Ta3Nb in Fm-3m
functional: GGA-PBE
remark: without LO-TO splitting
maximum zone-center phonon frequency (no LO-TO splitting): 182 cm-1

ZnCuS2 in C2/m
functional: LDA (VWN)
calculated energy band gap: 0.00 eV